Computed values

Crystal, Case, Theory, Remark, ¹⁷O quadrupolar coupling constant C_Q [MHz], Asymmetry η_Q of the quadrupole coupling tensor
a-InGaZnO4 (cooling rate 270 K/ps), "O atom (bonded to 2 In and 1 Ga; 3.33 Å from the defect) at an O vacancy holding two H (charge +2; as one H on metal and a hydroxyl; the missing O was bonded to 2 In and 2 Ga; nearest metals Ga at 1.8 Å, In at 2.0 Å, Ga at 2.4 Å, In at 2.6 Å and In at 3.7 Å)", r²SCAN, such values missed their lab check; a learned potential made the glass, 6.11, 0.33